DFT results

zinc-blende GaAs (space group F-43m), As on Ga's site next to interstitial H, charge -1, atom: As with 1 H at 1.57 Å and 4 As at 2.57 to 2.96 Å, part of the defect / HSE06 ΔSCF on r²SCAN geometries (remark: such values missed their lab check; one k-point can split like atoms by about 0.3 eV) / As 3d XPS chemical shift relative to the defect-free host: 0.17 eV
gaseous GeCl2(NEt2), name: dichloro(diethylamido)germanium / ωB97M-V//ωB97X-D3(BJ) / N(2p) character of the attached electron's orbital at the anion's equilibrium geometry: 70 % / C(2p) character of the attached electron's orbital at the anion's equilibrium geometry: 9 % / H(1s) character of the attached electron's orbital at the anion's equilibrium geometry: 7 % / Cl(3p) character of the attached electron's orbital at the anion's equilibrium geometry: 7 % / excess-electron orbital RMS radius (optimised anion): 1.7 angstrom
reaction Ti(N(CH3)2)(NH2)(Cp)* + H* → Ti(NH2)(Cp)* + HN(CH3)2* on N/Ti-terminated TiN(100) / harmonic transition-state theory on RPBE//rev-vdW-DF2 (remark: the saddle is only one stage's, and another may be higher; DFT didn't follow the whole path) / log10 of the forward rate coefficient in s⁻¹ per surface site at 200 °C, for unit coverages of the reactants: -1.6 / log10 of the forward rate coefficient in s⁻¹ per surface site at 300 °C, for unit coverages of the reactants: 0.9 / log10 of the forward rate coefficient in s⁻¹ per surface site at 400 °C, for unit coverages of the reactants: 2.7 / log₁₀(k_−1/s⁻¹), reverse step, per site with θ = 1 for each reacting adsorbate, T = 300 °C: 1.5
AlN (wurtzite), In content 25% of cation sites, fully relaxed Al36In12N48 supercell, one special quasi-random structure / DFT-LDA / open-circuit LA velocity along c, v_L^D: 8.87 km s⁻¹
gaseous HfH(NMe2)2⁻, singlet, anion of: bis(dimethylamido)hydridohafnium / ωB97M-V//ωB97X-D3(BJ) / singlet–triplet splitting ΔE_ST (triplet minus singlet, no ZPE): 0.38 eV
the aqueous cleavage of the Si-O bond of Si(OH)3-OSiH3 (a cluster model of SiO2) by OH⁻, no further explicit waters, etchant at 1 mol/L, associative path / ωB97M-V/C-PCM//B3LYP-D4 (remark: this method missed its lab check; with so few waters the separated reactants lie too high, so the etchant seems too reactive) / free energy of activation ΔG_act (25 °C, max. rise from reactants or any prior minimum): 48.6 kJ/mol / log10(k_Eyring/s⁻¹) per bond at 25 °C with 1 mol/L etchant: 4.3
I⁺ production in the gas phase through e⁻ + HI → I⁺ + H + 2e⁻ / r²SCAN-D4//ωB97X-D3(BJ) (remark: not checked against measurements) / thermodynamic threshold energy at 0 K: 13.36 eV
cobalt disilicide (space group #225), missing Si atom (v_Si) / DFT (PBEsol) (remark: the same calculation in r2SCAN missed its lab check on diffusion in compounds) / E_mig: 1.74 eV / diffusion activation energy Q, E_f + E_m, stoichiometric composition at 300 °C: 4.25 eV
a single Ta adatom at a B step (with a triangular microfacet) of Cu(111) / transition-state theory on RPBE with r²SCAN+rVV10's prefactor (remark: the same calculation in r2SCAN+rVV10 missed its lab check on barriers; the adatom is metastable, as it's lower once it enters or rearranges the surface; functionals disagree on its spin) / per-path rate constant for hopping along the foot of the step at 25 °C: 1.5e+07 s⁻¹ / per-path rate constant for hopping along the foot of the step at 100 °C: 1.6e+08 s⁻¹ / per-path rate constant for hopping along the foot of the step at 250 °C: 2.4e+09 s⁻¹ / per-path rate constant for hopping along the foot of the step at 400 °C: 1.1e+10 s⁻¹
Mg2Ru5B4 (space group Pbam), r2SCAN structure, axes c < a < b / r²SCAN + Boltzmann transport with a constant mean free path (remark: this method missed its lab check; a component's sign depends on the scattering that is assumed; so anisotropic that a polycrystal's value can lie far from the mean) / ordinary low-field Hall coefficient R_H for B ∥ a at 295 K (negative for electrons): 3.52 ×10⁻¹⁰ m³/C / ordinary low-field Hall coefficient R_H for B ∥ b at 295 K (negative for electrons): 4.78 ×10⁻¹⁰ m³/C / low-field ordinary Hall coefficient R_H at 295 K for B ∥ c: -1.11 ×10⁻¹⁰ m³/C / direction-averaged ordinary low-field Hall coefficient R_H at 295 K (negative for electrons): 2.39 ×10⁻¹⁰ m³/C
gaseous VCl3(NMe2)⁺, singlet, cation of: trichloro(dimethylamido)vanadium / PBE0-D3(BJ)//ωB97X-D3(BJ) / singlet–triplet splitting ΔE_ST (triplet minus singlet, no ZPE): 0.51 eV
the aqueous cleavage of the Ge-O bond of GeCl3-OGeH3 (a cluster model of GeO2) by H3PO4, 3 further explicit waters, etchant at 1 mol/L, associative path / r²SCAN-D4/SMD//B3LYP-D4 (remark: this method missed its lab check) / free energy of activation ΔG_act (25 °C, max. rise from reactants or any prior minimum): 54.6 kJ/mol / log10(k_Eyring/s⁻¹) per bond at 25 °C with 1 mol/L etchant: 3.2
scandium trialuminide (space group #221), substitutional Ga solute on the Sc site at a coherent (111) twin boundary, mirror-type twin boundary, with respect to the same species on its bulk site / r²SCAN (VASP) (remark: not checked against measurements) / segregation energy at a site with 12 aluminum neighbours, 0.0 Å from the fault centre: -0.138 eV / segregation energy at a site with 12 aluminum neighbours, 2.3 Å from the fault centre: -0.171 eV / segregation energy at a site with 12 aluminum neighbours, 4.7 Å from the fault centre: 0.020 eV
BaZn2 (space group #15), structure relaxed with r2SCAN, axes chosen so that a > b > c / LAK + Boltzmann transport with a constant mean free path (remark: the same calculation in r2SCAN missed its lab check; in the main functional it relaxed into a higher symmetry; the mean Hall coefficient's sign depends on the scattering that is assumed) / direction-averaged ordinary low-field Hall coefficient R_H at 295 K (negative for electrons): -4.62 ×10⁻¹⁰ m³/C
amorphous In-Zn oxide (In:Zn = 1:5), O atom (bonded to 4 Zn; to 1 In and 4 Zn without the defect; 2.95 Å from the defect) at interstitial H (charge -1; as a hydroxyl; nearest metals Zn at 2.3 Å, Zn at 2.4 Å, Zn at 2.4 Å, Zn at 2.5 Å and In at 2.8 Å) / HSE06 on r²SCAN geometries (remark: such values missed their lab check; a learned potential made the glass; it may ionize in a larger cell; metals trap two of the electrons, and in HSE06 such forms are almost never as stable as charge +1) / nuclear quadrupole coupling constant C_Q of ¹⁷O: -1.19 MHz
bulk Si (Fd-3m) containing C_Si defects at a site fraction of 0.463% (2.3×10²⁰ cm⁻³), periodic neutral impurities, r2SCAN lattice of the undoped host, spin-orbit coupling neglected / TASK on r²SCAN geometries (remark: not checked against measurements) / electron–dopant scattering potential (rms matrix element × cell volume) for states 0.39 Å⁻¹ apart and 0.00 eV from the band edge: 42 eV Å³
hydroxylated alpha-Al2O3 (0001) surface with 15.3 bridging OH groups per square nanometre, reaction O-H* + Si2Cl6 → O-Si(SiCl3)Cl2* + HCl (first ligand exchange; SiCl3 = trichlorosilyl), 1.37 nm² supercell / r²SCAN+rVV10 (remark: not checked against measurements; other bonds change too) / overall reaction energy, from separated reactants to separated products: -0.56 eV / reaction energy excluding product desorption (separated reactants to adsorbed products): -1.27 eV / desorption energy of the gas-phase product: 0.72 eV
initially bare Si(100), with buckled dimers (p(2×2)), after adsorbing 6.8 HF per nm², removal of one surface atom as SiF2(g), 1.18 nm² cell / rev-vdW-DF2//r²SCAN+rVV10 (remark: not checked against measurements; a rebuilt layer, which a real surface needn't reach; an upper bound) / lowest removal energy found among the sites, with any ligands supplied by the surface: 1.97 eV
polar o-ZrO2 with 3.12% of the cations replaced by Mg and 1.56% of the O sites left vacant as compensation, (001) thin film under +1% biaxial strain, one quasirandom Zr31MgO63 supercell / r²SCAN+rVV10 / effective coordination number (ECN) of Mg: 5.3 / d_mean(Mg), bond length: 2.101 angstrom / effective coordination number (ECN) of Zr: 6.6 / d_mean(Zr), bond length: 2.149 angstrom / effective coordination number (ECN) of O: 3.4 / d_mean(O), bond length: 2.147 angstrom
polar o-HfO2 with 3.12% of the cations replaced by Mg and 1.56% of the O sites left vacant as compensation, +1% biaxially strained (111) film, disorder represented by a single Hf31MgO63 SQS, concerted polarization flip via Pbcm as the oxygens pass between cations from one side of their plane to the other / HSE06 on r²SCAN+rVV10 geometries / computed bandgap energy (at the transition state): 5.10 eV
the gas-phase ligand exchange TiCl4 + Zn(C2H5)2 → Ti(C2H5)Cl3 + Zn(C2H5)Cl / ωB97X-D3(BJ) / R_Ti–Cl (reacting bond in reactant 1): 2.16 angstrom / Mayer bond order in reactant 1 of the Ti–Cl bond involved in the reaction: 1.20 / q(Ti) (Hirshfeld, reactant 1): 0.42 e / second reactant's reacting Zn–C bond length: 1.96 angstrom / Mayer bond order in reactant 2 of the Zn–C bond involved in the reaction: 0.97 / net atomic charge of Zn in the second reactant from Hirshfeld analysis: 0.48 e
InGaZnO4 (amorphous), O atom (neighbours Ga at 1.81 Å (which has 4 O), Zn at 1.96 Å (4 O), Zn at 1.96 Å (4 O); 2.81 Å from the defect) at an O vacancy (charge 0; the missing O was bonded to 1 In, 1 Ga and 2 Zn; nearest metals In at 1.7 Å, Ga at 1.7 Å, Zn at 2.4 Å, Zn at 2.8 Å and In at 3.6 Å) / LAK on r²SCAN geometries (remark: such values missed their lab check; a learned potential made the glass) / nuclear quadrupole coupling constant C_Q of ¹⁷O: 4.54 MHz / quadrupolar asymmetry: 0.83
CCCHCHCCC* → CCHCHCC* + C2* on Ru(0001) / harmonic transition-state theory on optB88-vdW//rev-vdW-DF2 (remark: the same calculation in rev-vdW-DF2 missed its lab check on barriers; the barrier may be too low, as DFT didn't follow the whole path) / log10(k_1/s⁻¹), forward step, T = 200 °C: 1.1 / log10(k_1/s⁻¹), forward step, T = 300 °C: 3.2 / log10(k_1/s⁻¹), forward step, T = 400 °C: 4.6 / log₁₀(k_−1/s⁻¹), reverse step, per site with θ = 1 for each reacting adsorbate, T = 300 °C: 2.6
OH-terminated amorphous TiO2 (4.1 OH nm⁻²), tricarbonyl(trimethylenemethane)ruthenium adsorbed on a full inhibitor layer of acetic acid (bound by AcOH + OH* → C2H3O2* + H2O; 4.1 per nm²), less one molecule per cell,, surface cell area 1.46 nm² / rev-vdW-DF2//r²SCAN+rVV10 (remark: not checked against measurements; one patch of a glass that a learned potential made) / adsorption energy of the intact molecule, negative when bound: -0.69 eV
a-InGaO (In:Ga = 1:2), O atom (bonded to 2 In and 1 Ga; 3.11 Å from the defect) at an O vacancy (charge 0; the missing O was bonded to 1 In and 2 Ga; nearest metals Ga at 1.4 Å, Ga at 2.0 Å, In at 2.1 Å, Ga at 3.4 Å and Ga at 3.4 Å) / r2SCAN meta-GGA (remark: not checked against measurements; a learned potential made the glass; with the core hole its sign may differ) / O 1s binding energy shift in the initial-state approximation, relative to the O mean in the pristine film: -1.03 eV / initial-state O 1s core-level shift (CLS) from the same atom's binding energy in the pristine structure: 0.09 eV
polar o-ZrO2 with 9.38% of the cations replaced by Zn and 4.69% of the O sites left vacant as compensation, zero stress, single Zr29Zn3O61 SQS, single domain, axis 1 ∥ long axis, axis 3 ∥ P (fluorite reference) / r²SCAN+rVV10 (remark: not checked against measurements) / elastic constant C44: 63 GPa / elastic constant C55: 69 GPa / elastic constant C66: 89 GPa
BaNi2P4 (space group #71), structure optimized with r2SCAN, axes chosen so that c > b > a / r²SCAN + Boltzmann transport with a constant relaxation time (remark: this method missed its lab check on Hall coefficients for a constant mean free path) / ordinary low-field Hall coefficient R_H for B ∥ a at 295 K (negative for electrons): 2.62 ×10⁻¹⁰ m³/C / ordinary low-field Hall coefficient R_H for B ∥ b at 295 K (negative for electrons): 6.13 ×10⁻¹⁰ m³/C / low-field ordinary Hall coefficient R_H at 295 K for B ∥ c: 1.91 ×10⁻¹⁰ m³/C / direction-averaged ordinary low-field Hall coefficient R_H at 295 K (negative for electrons): 3.55 ×10⁻¹⁰ m³/C
hydroxylated (-111) surface of monoclinic HfO2 with 2.3 terminal and 2.3 bridging OH groups per nm², surface O atom (bonded to H and Hf, and to Si of the adsorbate; donating an H bond to Cl; 0.1 Å above the adsorbate-free surface's top heavy atom) beside reacted SiH3Cl (split into SiH3 (on Hf and O) and Cl (on Hf)), adsorbed at an areal density of 0.76/nm² / PBEsol ΔSCF on r²SCAN+rVV10 geometries (remark: its lab check passed, but had no case like this; other products may be lower) / BE(O 1s) relative to E_vac of the surface prior to adsorption (single-line experimental calibration): 537.70 eV / O 1s BE shift from the substrate signal: 2.35 eV
CH3CHNHCH3 adsorbed on Ir(111) / optB88-vdW//rev-vdW-DF2 (remark: the same calculation in rev-vdW-DF2 missed its lab check) / E_form (ref. CH4(g), NH3(g), H2(g)): 1.01 eV
the gas-phase reaction WF6 + Si(OOH)(OSiH3)3 → W(OOSi(OSiH3)3)F5 + HF, second reactant: a molecular model of a hydroperoxide; surface modeled: silica / transition-state theory with Eckart tunneling on ωB97M-V//ωB97X-D3(BJ) (remark: not checked against measurements) / log10 P_rxn (per collision, T = 100 °C, high-pressure limit): -16.8 / log10 P_rxn (per collision, T = 200 °C, high-pressure limit): -14.6 / log10 P_rxn (per collision, T = 300 °C, high-pressure limit): -13.3 / log10 P_rxn (per collision, T = 400 °C, high-pressure limit): -12.3
polar o-Hf0.5Zr0.5O2 with 6.25% of the cations replaced by Y and 1.56% of the O sites left vacant as compensation, Hf15Zr15Y2O63 SQS supercell, one configuration, matched to the polar phase's (001) plane at +2% biaxial strain, own lowest-energy orientation / r²SCAN+rVV10 / effective coordination number (ECN) of Y: 6.3 / d_mean(Y), bond length: 2.270 angstrom / effective coordination number (ECN) of Hf: 6.6 / d_mean(Hf), bond length: 2.139 angstrom / effective coordination number (ECN) of Zr: 6.5 / d_mean(Zr), bond length: 2.148 angstrom
C (space group Fd-3m), vacancy of C, charge -2, spin 1, about C3v symmetry, nucleus: C with 4 C at 1.49 to 1.55 Å, 1.49 Å from the atom with the most spin, mean of 3 alike / HSE06 hybrid DFT / smallest-magnitude principal value of the ¹³C hyperfine tensor: -8.86 MHz / principal ¹³C hyperfine coupling constant of intermediate magnitude: -10.8 MHz / principal ¹³C hyperfine coupling constant of largest magnitude: -10.9 MHz / core-polarization contribution to the ¹³C isotropic hyperfine coupling constant: 1.28 MHz